Computed values

crystal; symmetry; system; theory; remark; result
MoOBr₂* dissociation to MoBr₂* + O* at the (111) surface of molybdenum; -; -; harmonic transition-state theory on r2SCAN+rVV10//rev-vdW-DF2; the same calculation in rev-vdW-DF2 missed its lab check on barriers; "log10 k_fwd (s⁻¹) at 200 °C 7.2; log10 k_fwd (s⁻¹) at 300 °C 8.3; log10 k_fwd (s⁻¹) at 400 °C 9.0; log10 of the backward rate constant in site⁻¹ s⁻¹ at 300 °C and unit coverages 7.9"
Ti2N; P42/mnm; dissolved Cu, rich limits set by the pure elements or spontaneous vacancies, ignoring other compounds; PBEsol on r2SCAN geometries; the same calculation in r2SCAN missed its lab check; "equilibrium Ea for Ti-vacancy-assisted diffusion from the ground-state site, Ti-rich 6.29 eV; equilibrium Ea for Ti-vacancy-assisted diffusion from the ground-state site, N-rich 3.79 eV"
W₂C; P3̄1m, trigonal; hydrogen hopping between interstitial positions, over-barrier hopping only, fastest axis, (001) in-plane, in H₂ at 1 bar, treated as a dilute solid solution with no compound precipitating; r2SCAN+rVV10 + harmonic transition-state theory on rescaled r2SCAN geometries and vibrations; "not checked against measurements; reaching this path from the most stable site may cost more"; "log10 permeability in atoms/(m·s) at 100 °C 5.9; log10 permeability in atoms/(m·s) at 400 °C 11.7; log10 permeability in atoms/(m·s) at 800 °C 14.3"
4H-SiC; P63mc; V on Si's site, 4H polytype, quasi-cubic (k) Si site, charge +1; r²SCAN; -; "smallest eigenvalue of the on-site force-constant matrix of V 24.6 eV/Å²; on-site IFC of V (intermediate axis) 28.7 eV/Å²; maximum principal value of the onsite force-constant tensor Φii of the vanadium atom 28.7 eV/Å²"
pristine TiN(100); -; "reaction [CH3O]* + Hf(NMe2)4 → NMe2* + [CH3O]Hf(NMe2)3 (Hf(NMe2)4 = tetrakis(dimethylamido)hafnium) at a full inhibitor layer of trimethoxy(propyl)silane (bound by Si(nPr)(OMe)3 → SiC5H13O2* + CH3O*; 1.7 per nm²), less one molecule per cell,, in-plane cell area 1.78 nm², pressure of the gas 10 Pa"; transition-state theory on rev-vdW-DF2//r2SCAN+rVV10; "not checked against measurements; from a constrained structure, not a true saddle; its electronic state is in doubt; the constraint may raise the top; the products lie above the transition state; with estimated vibrations"; "Arrhenius activation energy for reaction from the adsorbed state (250 °C) 0.44 eV; log10(k/s⁻¹) from the adsorbed state at 250 °C 3.6; log10 of the fraction of impinging molecules that react at 250 °C -8.0"
HCl on clean GaP(110); -; adsorbed without dissociation, 0.80/nm²; r2SCAN+rVV10; "this method missed its lab check; at best metastable, as a reacted form is lower in r2SCAN+rVV10"; binding energy to the surface (negative if bound) -0.36 eV
zincblende InP; F4̄3m, cubic; point defect H_P, net charge +2, off-centre H in the optimised geometry; r²SCAN; -; "smallest eigenvalue of the on-site force-constant matrix of H 1.2 eV/Å²; on-site IFC of H (intermediate axis) 1.6 eV/Å²; maximum principal value of the onsite force-constant tensor Φii of the hydrogen atom 2.2 eV/Å²"
180° wall with an (010) wall plane in the polar o-phase (Pca2_1) of HfO₂; -; with the tetragonal pattern reversed and the polar layers shifted by half a cell, strained across the polar axis by 0% along a and +3% along b; GGA-PBEsol; not checked against measurements; polarisation jump ΔP across the wall, oxygen not leaving its cation tetrahedron 100.6 μC/cm2
a-InGaO (In:Ga = 1:1); -; O atom (bonded to 4 In at 2.11 to 2.22 Å), quenched sample no. 3, free of defects; LAK on r2SCAN geometries; "such values missed their lab check; a learned potential made the glass"; electric quadrupole coupling constant C_Q of the O-17 nucleus 2.35 MHz
gaseous ZrI⁻; -; triplet, anion of: zirconium monoiodide; r2SCAN-D4//ωB97X-D3(BJ); the singlet is spin-contaminated, so the true gap is probably about twice this; ΔE_elec(singlet − triplet) 0.23 eV
wurtzite AlN doped with 8.33% Gd on the cation sites; -; (0001) film with εxx = εyy = 0% in the film plane, one Al₄₄Gd₄N₄₈ SQS supercell, all dipoles reversed together via the layered hexagonal structure; LDA; "the same calculation in r2SCAN+rVV10 missed its lab check; real films switch at far lower fields"; "intrinsic coercive field from the maximum slope of the switching path, forward 34.0 MV/cm; intrinsic coercive field for backward switching, from the steepest slope of the energy path 33.8 MV/cm"
ion-pair process e⁻ + Ru(CO)₂(NH₃) → [Ru(CO)₂]⁻ + [NH₃]⁺ + e⁻ (gas phase); -; -; PBE0-D3(BJ)//ωB97X-D3(BJ); not checked against measurements; thermochemical threshold Eth(0 K) 10.07 eV
Ti₅Si₃; P6₃/mcm, hexagonal; gold hopping between interstitial positions; PBEsol on r2SCAN geometries; not checked against measurements; "Em along [001] 0.62 eV; upper bound on the 3D migration barrier 3.64 eV; formation energy of the highest transition state for Au migration, referenced to bulk Au 1.76 eV; relative energy of the true interstitial configuration, referenced to the most stable configuration with the atom on a host site 0.48 eV; direct interstitial hopping barrier (no intermediate substitutional configuration) 0.15 eV"
N₂O on pristine freestanding graphene; -; adsorbed without dissociation, 0.77/nm²; r2SCAN+rVV10; -; "distortion energy of the surface on adsorption 0.00 eV; adsorbate deformation energy 0.00 eV; interaction energy of adsorbate and substrate frozen in their adsorbed geometries -0.19 eV; non-local van der Waals contribution to the adsorption energy -0.11 eV; change in zero-point energy upon adsorption 0.01 eV; largest harmonic wavenumber of the adsorbed species 2337 cm^-1"
Li–Zr pair (neutral atoms, isolated); -; lowest state found, V(r)/(Z_1Z_2e²/4πε_0r); scalar-relativistic r2SCAN; "not checked against measurements; r2SCAN's free Zr atom has a configuration that isn't the lowest in CCSD(T)"; "ratio of the interatomic potential to the unscreened nuclear Coulomb repulsion at 0.6 Å 0.0610; ratio of the interatomic potential to the unscreened nuclear Coulomb repulsion at 0.7 Å 0.0443; ratio of the interatomic potential to the unscreened nuclear Coulomb repulsion at 0.8 Å 0.0328; ratio of the interatomic potential to the unscreened nuclear Coulomb repulsion at 0.9 Å 0.0242; ratio of the interatomic potential to the unscreened nuclear Coulomb repulsion at 1 Å 0.0177; ratio of the interatomic potential to the unscreened nuclear Coulomb repulsion at 1.1 Å 0.0128"
β-ZrF4(100); -; ligand transfer F* + HI → I* + HF, which hands I to a top Zr atom (originally bonded to 6 F), 1.54 nm² cell; rev-vdW-DF2//r2SCAN+rVV10; not checked against measurements; "reactant adsorption energy before reaction (negative means binding) -0.43 eV; reaction energy at infinite separation of both reactants and products 0.41 eV; E(adsorbed products) − E(separated reactants) 0.04 eV; desorption energy (E_des) of the gas-phase product 0.37 eV"